First-principles data

The band of the bend of CH bonded to two C and Ru (mixed with the skeletal bend at CH bonded to two C and Ru; the 6th highest in wavenumber of 6 such; 5 modes per cell) at the reacting site after the step O-H* + RuCpEt(CO)2 → O-Ru(C5H5)(CO)2* + C2H6 on SiO$_{2}$(101) (α-cristobalite, 4.9 single silanols/nm²) (1.6 nm² cell) was studied in r²SCAN+rVV10 (remark: such values missed their lab check in r2SCAN+rVV10; the product may have lower forms), where its intensity-weighted harmonic frequency ΣI_iω_i/ΣI_i equals 845 cm-1 and its harmonic frequency ω of the deuterated analog (D for H) equals 669 cm-1.